Calculated properties

formula; space group; case; functional; remark; result
polar o-phase (Pca21) ZrO2 (011) film with 4 layers of metal ions and vacuum on both sides; -; polar c axis, 38 Å² surface cell with 3 H2O adsorbed per face and 1 H⁺ moved from the P+ face to the P− face; r2SCAN on r2SCAN+rVV10 geometries; "not checked against measurements; some molecules are loosely bound and turn easily; sensitive to the arrangement of H"; vacuum level on the side the polarization points toward minus that on the opposite side -0.74 eV
beta-Ga2O3; C2/m; Fe on Ga's site next to Sn on Ga's site, in its lowest form at each charge; HSE06; "the supercell may bias an open shell's anisotropy; not checked against measurements"; "(+1/0) charge transition level above the VBM at -1.5% hydrostatic volume change 3.366 eV; (+1/0) charge transition level above the VBM at +1.5% hydrostatic volume change 3.274 eV; CTL (+1/0) referenced to the valence band edge, -2% in-plane biaxial strain on (001) 3.426 eV; CTL (+1/0) referenced to the valence band edge, +2% in-plane biaxial strain on (001) 3.091 eV; defect level E(+1/0) − Ev, uniaxially stressed along [100] to -1% strain 3.329 eV; defect level E(+1/0) − Ev, uniaxially stressed along [100] to +1% strain 3.309 eV"
Sn_Zr in a-ZrB2; -; average over sites; PBEsol on r2SCAN geometries; "not checked against measurements; a learned potential made the glass"; substitutional formation energy referenced to bulk Sn and bulk Zr 3.46 eV
orthorhombic antipolar Hf0.5Zr0.5O2 (space group No. 61, Pbca) containing praseodymium on 6.25% of its cation sites and charge-balancing oxygen vacancies on 1.56% of its O sites; -; unstressed, disorder represented by a single Hf15Zr15Pr2O63 quasirandom cell; r2SCAN+rVV10; -; volume per cation 33.86 Å³
niobium adatom on tantalum (100); -; -; r2SCAN+rVV10; -; "d(ad–Ta), shortest, most stable site 2.64 Å; adsorption height at the most stable site, measured from the clean surface's topmost atom 1.51 Å; Bader charge q in the most favorable site -0.30 e; magnitude of the Hirshfeld atomic spin population N↑ − N↓ of the adatom at the minimum-energy site 0.00 Bohr magnetons"
titanium aluminum nitride (TiAlN2); I41/amd, No. 141; Fe diffusion by exchange with a vacancy, ordered alloy, substitutional on the N site, paired with a N vacancy; PBEsol on r2SCAN geometries; not checked against measurements; binding energy of the solute–vacancy pair (positive values mean binding) 0.92 eV
the aqueous cleavage of the Si-N bond of Si(OSiH3)2(NH2)-NHSiH3 (a cluster model of silicon oxynitride) by HF with HCl; -; 3 further explicit waters, etchant at 1 mol/L, its parts already together, an alternative to the lowest path found, associative path; PBE0-D3(BJ)/SMD//B3LYP-D4; "this method missed its lab check; ωB97M-V's Si-N barriers are far below those from measured etch rates"; free energy of activation ΔG_act (25 °C, max. rise from reactants or any prior minimum) 45.1 kJ/mol
gaseous RuF2(CO); -; name: carbonyldifluororuthenium; binary-encounter-Bethe (BEB) theory on G0W0 levels//ωB97X-D3(BJ); not checked against measurements; "peak value of the total electron ionisation cross-section Q_ion 10.7 Å²; energy of the electron-impact ionisation cross-section maximum 98 eV"
zinc-blende SiGe; F-43m; Fe on Si's site, an ordered alloy, charge -2, spin 2, about Td symmetry, nucleus: Ge with 3 Si at 2.38 to 2.39 Å and 1 Fe at 2.43 Å, 2.43 Å from the atom with the most spin, mean of 4 alike; r2SCAN on HSE06 geometries; -; local spin population from Voronoi analysis 0.105 electrons
Ru (ruthenium); P63/mmc, No. 194; randomly distributed Ag_Ru substitutional defects, 3.1 defects per 100 lattice sites, static lattice, directionally averaged; r2SCAN + Kubo-Greenwood on PBEsol geometries; -; "electrical resistivity in the T → 0 limit 12.2 μΩ·cm; residual electrical resistivity normalized by defect concentration 3.9 μΩ cm per % of sites"
platinum adatom on palladium (100); -; -; PBEsol; the same calculation in r2SCAN+rVV10 missed its lab check on barriers; "activation energy for adatom hopping along the easiest direction 1.096 eV; Ea for exchange with a surface atom 0.677 eV"
adsorbate-free GaN(10-10); -; ordered monolayer of the alcohol C10H5F17O (R-OH → RO* + H*, R = 1H,1H,2H,2H-perfluorodecyl, H* on a surface anion), 3.04 molecules per square nanometre, with 1 in the computational cell; rev-vdW-DF2; "this kind of calculation missed its lab check; such tilts were far too large"; tail tilt angle θ from the surface normal 42 degrees